{"formula": "SrMgC2O6", "sg": "Pmc21, #26", "xc": "PBE", "me* [m_0]": 1.48}
{"formula": "In3Al2P4Sb", "sg": "Cm", "xc": "PBE", "me* [m_0]": 0.09}
{"formula": "AgBiPCl", "sg": "R3m, #160", "xc": "r2SCAN+D3(BJ)", "remark": "doubtful", "me* [m_0]": 0.28}
{"formula": "ordered Al0.625In0.125Ga0.25Te0.375Se0.625", "sg": "Pm, #6", "xc": "PBE+D3(BJ)", "remark": "doubtful", "me* [m_0]": 0.43}
{"formula": "ordered Hf0.5Zr0.5Ge0.5Si1.5N4", "sg": "Pm, #6", "xc": "PBEsol", "me* [m_0]": 1.02}
{"formula": "ordered InSe0.5S0.5", "sg": "Pmn21, #31", "xc": "PBEsol", "me* [m_0]": 0.32}
{"formula": "ordered SnS0.5Se1.5", "sg": "Pc, #7", "case": "isolated sheet, 1-layer", "xc": "r2SCAN+D3(BJ)", "remark": "doubtful", "me* [m_0]": 0.34}
{"formula": "SnBiSbTe4", "sg": "C2/m, #12", "xc": "rVV10", "remark": "doubtful: the gap is so narrow that the bands may be inverted", "me* [m_0]": 0.10}